Calculated properties

| Compound | Space group | Case | Method | Density of states within about 0.2 eV of the Fermi energy [states/eV per atom] |
|---|---|---|---|---|
| Zr₂Ti₃N₅ | No. 166 | external pressure of 3 GPa | revPBE | 0.389 |
| PtPdSn₈ | No. 21 | +2% [100] uniaxial strain, lateral dimensions fixed | SCAN | 0.318 |